{"compound": "Al5Dy3O12", "space_group": "#230", "method": "r²SCAN", "remark": "4f moments left out", "net moment [μB/atom]": 0.00}
{"compound": "AgGaOS", "space_group": "#14", "method": "HSE", "net moment [μB/atom]": 0.00}
{"compound": "NiPt4", "space_group": "R-3m", "method": "r²SCAN", "remark": "the magnetic order is undecided", "net moment [μB/atom]": 0.00}
{"compound": "tetragonal rutile O2Sn", "method": "HSE", "net moment [μB/atom]": 0.00}
{"compound": "Ta3MoS6", "space_group": "P6322", "method": "r2SCAN+D4", "net moment [μB/atom]": 0.00}
{"compound": "SV", "space_group": "#59", "method": "r²SCAN", "net moment [μB/atom]": 0.00}
{"compound": "In2AsO4I", "space_group": "P-1", "method": "r2SCAN+rVV10", "net moment [μB/atom]": 0.00}
{"compound": "NiRh3", "space_group": "P63/mmc", "method": "r²SCAN", "net moment [μB/atom]": 0.79}